[PBEsol on r2SCAN+rVV10 geometries] isolated slab with 6 metal-atom layers built from bulk ferroelectric Pca21 ZrO2 in the (111) orientation, polar axis c, with 1 × (OH⁻ added on the positive face and H⁺ added on the negative face), doped with 2 N for O and 1 O vacancy per 46 Å² cell, dopants in the outermost cation layer at the polarization's positive face (remark: not checked against measurements; includes a lasting rearrangement of the host): solution energy with NH3 consumed and H2O released = 1.898 eV per N